{"formula": "a-InGaZnO4 cooled at a rate of 270 × 10¹² K/s", "case": "O atom (bonded to 2 Ga and 2 Zn; 2.94 Å from the defect) at interstitial H (charge -1; as a hydroxyl; nearest metals Ga at 2.3 Å, Ga at 2.3 Å, Zn at 2.4 Å, Zn at 2.5 Å and In at 3.2 Å)", "xc": "LAK on r²SCAN geometries", "remark": "such values missed their lab check; a learned potential made the glass; metals trap two of the electrons, and in HSE06 such forms are almost never as stable as charge +1; includes a lasting rearrangement of the glass", "quadrupole coupling C_Q of ¹⁷O [MHz]": -3.35}
{"formula": "amorphous In-Ga-Zn-O (In:Ga:Zn = 1:1:4)", "case": "O atom (bonded to 1 In and 3 Zn; 3.87 Å from the defect) at interstitial H (charge +1; as a hydroxyl; nearest metals Ga at 2.4 Å, Zn at 2.6 Å, In at 2.6 Å, Ga at 3.1 Å and Ga at 3.5 Å)", "xc": "r²SCAN", "remark": "such values missed their lab check; a learned potential made the glass; the sign means little, as η is near 1", "quadrupole coupling C_Q of ¹⁷O [MHz]": -2.44, "field-gradient asymmetry η": 0.94}